DFT results

Within r2SCAN meta-GGA, antifluorite Rh2P is found to have a formation energy of -0.84 eV atom⁻¹.
Be2 Cu1 Ga1 S4 (I-4, no. 82) (temperature: 300, bands: hse06, carriers: holes, doping: 19) was studied in AMSET (r²SCAN's bands fitted to HSE06's, with spin-orbit coupling), where its thermoelectric power from AMSET for 10¹⁹ holes/cm³ at room temperature equals 396 uV/K.
Within r²SCAN+rVV10, Ir1 Pt3 Sr4 (Pmma, no. 51) is found to have a net magnetic moment μ of 0.00 μB/atom.
Within r²SCAN+rVV10, K4 S14 Ti3 (C2/c, no. 15) is found to have an orientation-averaged dn/dp of 60.09 10⁻³ per GPa, a stress-optical constant C_max of 42.8 per TPa, a max. AOFM for longitudinal acoustic waves of 90.35 10⁻¹⁵ s³/kg and a maximum Brillouin figure of merit n⁷p²/(ρv) of 3531.4 10⁻⁹ m² s/kg.
P4 Pd1 Pt1 (P21/c, no. 14) was studied in r²SCAN+rVV10, where its formation energy equals -0.62 eV atom⁻¹.
As1 Ir1 (Pnma, no. 62) was studied in r2SCAN meta-GGA, where its formation energy equals -0.18 eV atom⁻¹.
Within r2SCAN meta-GGA, O6 Po1 Th2 (Imm2, no. 44) is found to have a net magnetic moment μ of 0.00 μB/atom.
Within r²SCAN+U, Li3 Mo1 O4 (Pc, no. 7) is found to have a volume of 9.2 Å^3/atom.
Within r²SCAN+rVV10, CsAg3Se2 (C2/m) is found to have a DOS effective mass of electrons m_de of 0.19 m₀, an effective electron mass m_n* in the direction of lowest mass of 0.21 m₀, an electron effective mass in the heaviest direction of 0.22 m₀, a splitting between the lowest and next conduction bands at the conduction band minimum of 1.31 eV, a hole DOS mass of 2.12 m₀ and a m_h* along the lightest direction of 0.25 m₀.
Within a fit to the RPA's screening (on r²SCAN's bands), chalcopyrite LiInTe2 is found to have a screening parameter of 1.10 Å⁻¹.
Within r²SCAN, of the electrons alone, at long wavelengths, La17 O48 Sc15 (P-1, no. 2) is found to have a refractive index (RI) of 2.146 and a n_max − n_min of 0.043.
Within r2SCAN meta-GGA, pyrochlore Sn2Ta2O7 is found to have a formation energy of -2.36 eV atom⁻¹.
Ga1 Ge1 Pd1 (F-43m, no. 216) was studied in PBEsol with the coupling to phonons, where its linear specific heat coefficient equals 3.72 mJ/(mol K²).
Br2 I1 Se1 (Imm2, no. 44) was studied in r²SCAN+rVV10, where its width of the transparency window above the lowest plasmon equals 3.17 eV, its spectral width of the hyperbolic region equals 3.03 eV, its metric chroma (C*) equals 5, its lightness in CIE L*a*b* colour space equals 78, its color coordinate a* equals -1 and its CIELAB b* equals 4.
Br1 I2 Rh1 (C2/m, no. 12) was studied in r²SCAN+D4, where its energy separation between the VBM and the opposite-spin valence band edge equals 0.00 eV.
Within DFT (PBE), LiBeGe (P-6m2) is found to have a net magnetic moment μ of 0.00 μB/atom.